V6IrGa in Pm-3, cubic, neutral vanadium on the iridium site, 32 atoms/cell; r²SCAN+SOC; mean density of states in a window of roughly ±0.4 eV centred on EF: 0.884 states/eV per atom
WRh3 in P63/mmc, hexagonal, rhodium-site yttrium, on 1 of 18 sublattice sites; HSE12; mean density of states in a window of roughly ±0.4 eV centred on EF: 0.421 states/eV per atom
TaNb2Ru3GeSi2 in Amm2; optB88-vdW; mean density of states in a window of roughly ±0.4 eV centred on EF: 0.694 states/eV per atom
NiAl in I41/amd, tetragonal, neutral aluminum vacancy, 36 atoms/cell; SOGGA; mean density of states in a window of roughly ±0.4 eV centred on EF: 0.387 states/eV per atom
AuAg2Sn in P4/mmm, neutral Au-on-Ag antisite, 32-atom cell; mBEEF; mean density of states in a window of roughly ±0.4 eV centred on EF: 0.296 states/eV per atom
Rh2PtCuAl8 in C222, orthorhombic; r²SCAN+rVV10; mean density of states in a window of roughly ±0.4 eV centred on EF: 0.374 states/eV per atom
alpha-SnO in P4/nmm, tetragonal; mBEEF; mean density of states in a window of roughly ±0.4 eV centred on EF: 0.037 states/eV per atom
Ba3CaMg2 in P4/mmm, tetragonal; HLE17; mean density of states in a window of roughly ±0.4 eV centred on EF: 1.289 states/eV per atom
Nb2Mo2S3Se5 in P3m1, trigonal, selenium-site tellurium (site 2 of 5), on 1 of 15 sublattice sites; DFT (LDA); mean density of states in a window of roughly ±0.4 eV centred on EF: 0.423 states/eV per atom
MgRuRhSi in F-43m, cubic, silicon-site gallium, on 1 of 8 sublattice sites; DFT (r2SCAN); mean density of states in a window of roughly ±0.4 eV centred on EF: 0.388 states/eV per atom
Al2AsSb in R-3m, rhombohedral; SCAN+rVV10; mean density of states in a window of roughly ±0.4 eV centred on EF: 0.340 states/eV per atom
Ti2Ir2Co2ZnAl in P-4m2, tetragonal, neutral aluminum on the titanium site (site 1 of 2), 32 atoms/cell; DFT (r2SCAN); mean density of states in a window of roughly ±0.4 eV centred on EF: 0.361 states/eV per atom; near-EF spin polarization: 34.96 %; total spin magnetic moment of the cell: 3.757 μB; maximum spin magnetic moment on a single atom: 1.078 μB
Ba7Bi3O2 in I4/mmm, tetragonal, neutral oxygen vacancy, 24 atoms/cell; DFT (LDA); mean density of states in a window of roughly ±0.4 eV centred on EF: 0.660 states/eV per atom
HfTa2Nb3C6 in P3m1, neutral Ta vacancy (site 2 of 2), 48-atom cell; DFT (PBEsol); mean density of states in a window of roughly ±0.4 eV centred on EF: 0.305 states/eV per atom
In7N2P2Sb3 in R3m, rhombohedral; HISS; mean density of states in a window of roughly ±0.4 eV centred on EF: 0.088 states/eV per atom
CaLa2Si2 in P4/mbm, tetragonal, neutral boron interstitial defect, 30 atoms/cell; r²SCAN+SOC; mean density of states in a window of roughly ±0.4 eV centred on EF: 0.425 states/eV per atom